DFT results

We ran r²SCAN+U+rVV10 on Tl2CoI4 [P21/m] and found that its highest magnetic moment on any atom is 2.57 Bohr magnetons, its saturation magnetisation μ_0M_s is 0.00 T and its min(E_non-FM) − EFM is -3 meV per magnetic atom.
When CaPbP₂Se₆ [Pc] is calculated with r²SCAN+rVV10, the cell volume per atom is 25 Å^3/atom.
We ran DFT (r2SCAN) on Cu₂MgAl₂Te₅ [C2] and found that its mass density is 4.89 g/cm³, its signed distance to the hull of all other phases (positive above) is 23 meV per atom and its cohesive energy per atom is 3.33 eV/atom.
When Co₄Zn [P4₁2₁2] is calculated with DFT (r2SCAN), the mass density is 8.76 g/cm³, the signed distance to the hull of all other phases (positive above) is 75 meV per atom, the cohesive energy per atom is 4.03 eV/atom and the density of states at the Fermi energy is 0.61 per eV per atom.
When Cu₃Fe₂AlO₆ [C2/m] is calculated with DFT (r2SCAN), the cell volume per atom is 11 Å^3/atom.
We ran r²SCANh on AgCuS₄ [P2/m] and found that its cell volume per atom is 18 Å^3/atom.
We ran DFT (r2SCAN) on K₃Mg₂F₇ [I4/mmm] and found that its mass density is 2.99 g/cm³, its signed distance to the hull of all other phases (positive above) is 0 meV per atom and its cohesive energy per atom is 4.48 eV/atom.
When ZnTe [P6₃/mmc] is calculated with DFT-PBE, the mass density is 5.24 g/cm³, the signed distance to the hull of all other phases (positive above) is 209 meV per atom, the cohesive energy per atom is 2.02 eV/atom and the density of states at the Fermi energy is 0.07 per eV per atom. Measurements on ZnTe (F-43m) find a density of 5.6 g/cm³ and a cohesive energy of 2.4 eV per atom.
When PaNiSi [I4₁md] is calculated with DFT (r2SCAN), the net magnetic moment μ is 0.0 μB/atom.
We ran r²SCAN+rVV10 on PbF3 [R-3m] and found that its cell volume per atom is 14 Å^3/atom.
We ran derived from the RPA on formation and cohesion (on PBEsol's orbitals) on TiBeSi [Pnma] and found that its −ΔHf per unit mass (RPA) is 1.852 kJ/g.
When Ni₃PdS₄ [P4₂/m] (compare: mixture) is calculated with DFT-PBEsol, the volume V from the PBE functional revised for solids (PBEsol) is 14.65 Å^3/atom and the PBEsol formation enthalpy ΔHf at 0 K is -0.358 eV/atom.
When Ca(OH)₂ [P2₁/c] is calculated with r²SCAN+rVV10, the net magnetic moment μ is 0.0 μB/atom.
When ThV2O6 [C2/m] is calculated with DFT (r2SCAN), the cell volume per atom is 12 Å^3/atom.
We ran DFT (r2SCAN) on AgFeSe2 [Pna21] and found that its mass density is 5.54 g/cm³ and its cohesive energy per atom is 3.46 eV/atom.
We ran DFT (r2SCAN) on KCuThS₃ [Cmcm] and found that its cell volume per atom is 25 Å^3/atom.